Simulation summary

| Compound | Symmetry | Functional | Computed band gap [eV] |
|---|---|---|---|
| Rb2Si2Se5 | C2/c | evGW0@r²SCAN | 4.38 |